Simulation summary

- TaNb2W3C3 [P3m1], neutral W vacancy (site 1 of 3), 36-atom supercell, referenced to the pure elements: r²SCAN+SOC energy of formation 3.31 eV
- Ag3PtF7 [Cm], neutral Ag vacancy (3-fold site), calculated in a cell of 33 atoms: HSE06 calculated largest gap near EF 2.448 eV, calculated gap between the highest occupied and lowest unoccupied levels 0.481 eV, total magnetization of the cell 1 Bohr magnetons, maximum site-projected spin moment 0.403 Bohr magnetons